- imidazole adsorbed on Si(100)-(2×1), with one H on each dimer atom, adsorbed as the whole molecule, 0.85 per square nanometre: ωB97M-V//r2SCAN+rVV10 (remark: not checked against measurements) adsorption energy (negative if bound) -0.35 eV
- SiCl3I adsorbed on Si-terminated TiSi2(111) (Strukturbericht C54): RPBE//rev-vdW-DF2 (remark: the same calculation in rev-vdW-DF2 missed its lab check) adsorption energy (negative if bound) 0.25 eV, formation energy (against HCl(g), SiH4(g), HI(g) and H2(g)) -2.36 eV
- Hf(NMe2)4 adsorbed on fluorinated bixbyite In2O3(111), with 3.4 bridging F per nm², adsorbed as the whole molecule, 0.56 per square nanometre: rev-vdW-DF2//r2SCAN+rVV10 (remark: not checked against measurements; a bond of the surface opens) adsorption energy (negative if bound) -2.32 eV
- C2H6 adsorbed on Si/Ti-terminated Ti5Si3(0001): rev-vdW-DF2 (remark: this method missed its lab check; the program warned about an electronic state) adsorption energy (negative if bound) -0.38 eV, formation energy (against CH4(g) and H2(g)) 0.34 eV
- Zr(NEtMe)4 adsorbed on a free sheet of graphene, adsorbed as the whole molecule, 0.77 per square nanometre: RPBE-D3//r2SCAN+rVV10 (remark: not checked against measurements) adsorption energy (negative if bound) -0.79 eV
- cyclo[CH(SiI3)CHCHCHCH]/IrSi(011), Si-terminated (axes b < a < c): RPBE//rev-vdW-DF2 (remark: the same calculation in rev-vdW-DF2 missed its lab check) adsorption energy (negative if bound) -0.49 eV, formation energy (against HI(g), SiH4(g), CH4(g) and H2(g)) 4.38 eV
- Mo/N-terminated β-Mo2N(001) with adsorbed CH3F: r2SCAN+rVV10//rev-vdW-DF2 (remark: the same calculation in rev-vdW-DF2 missed its lab check) adsorption energy (negative if bound) -0.61 eV, formation energy (against CH4(g), HF(g) and H2(g)) 0.59 eV
- O2 adsorbed on Ru(0001) precovered with 5.9 O per nm², 1.02 nm² cell: optB88-vdW//rev-vdW-DF2 (remark: the same calculation in rev-vdW-DF2 missed its lab check on clean surfaces) adsorption energy (negative if bound) -1.97 eV
- TiCl4 on defective single-layer MoS2 (unsupported), with 1 in 16 S sites of the top S layer vacant, adsorbed as the whole molecule, 0.72 per square nanometre: r2SCAN+rVV10 (remark: not checked against measurements) adsorption energy (negative if bound) -0.48 eV
- cyclo-C(CH2CH3)CH2CH2CH2CH/CoAl(110) (Al/Co termination): RPBE//rev-vdW-DF2 (remark: the same calculation in rev-vdW-DF2 missed its lab check) adsorption energy (negative if bound) 0.40 eV, formation energy (against CH4(g) and H2(g)) 7.20 eV
- octafluorocyclobutane adsorbed on amorphous SiO2 with 4.1 OH per nm², adsorbed as the whole molecule, 0.69 per square nanometre: r2SCAN+rVV10 (remark: this method missed its lab check; one small patch, and a learned potential made the glass; the surface is metastable, as it has a lower form) adsorption energy (negative if bound) -0.62 eV
- BBr3 adsorbate on W(110): optB88-vdW//rev-vdW-DF2 (remark: the same calculation in rev-vdW-DF2 missed its lab check; some starts fell apart, so it may be short-lived) adsorption energy (negative if bound) -0.82 eV, formation energy (against HBr(g), BH3(g) and H2(g)) -2.93 eV